At the GGA-PBE level, LaAs (space group P63/mmc) (started as wurtzite) shows a K0 of 50 GPa. Experiment gives LaAs (Fm-3m) a bulk modulus of 92 GPa.
According to PBE+D3(BJ), Cd1 Se1 (space group P63/mmc, no. 194) has a K0 of 68 GPa. In the lab, Cd1 Se1 (P63mc) shows a bulk modulus of 53 GPa.
At the r²SCAN level, C1 W1 Zr1 (space group P3m1, no. 156) shows a K0 of 232 GPa.
At the GGA-PBE level, NaCuO (space group P4/mmm) shows a K0 of 58 GPa.
At the GFN1-xTB (tight binding) level, Ag (space group Fm-3m) shows a K0 of 112 GPa. Measurements on Ag (Fm-3m) find a bulk modulus of 103.6 GPa (fcc, 298 K).
At the GGA-PBEsol level, Au3 Pd1 (space group Pm-3m, no. 221) (in the unit cell of NiAu3) shows a K0 of 249 GPa.
At the GGA-PBE level, cubic HfO2 (space group Fm-3m, no. 225) shows a K0 of 252 GPa. As measured, HfO2 (PbCl2 type, Pnma) has a bulk modulus of 340 GPa.
At the GFN1-xTB (tight binding) level, ordered Si0.875Ge0.125 (space group P-43m, no. 215) shows a K0 of 82 GPa.
According to PET-OMat-S (machine-learned potential), Co2 Ge2 Pd4 Si1 (space group Pm, no. 6) has a K0 of 151 GPa.
According to PET-OMat-S (machine-learned potential), AlScGaN3 (space group P3m1) has a K0 of 214 GPa.
According to PBE+D3(BJ), Mg1 S2 Sn1 (space group I4mm, no. 107) has a K0 of 56 GPa.
At the MACE-MPA-0+D3(BJ) (machine-learned potential) level, Ga1 Lu3 O6 (space group R3, no. 146) shows a K0 of 163 GPa.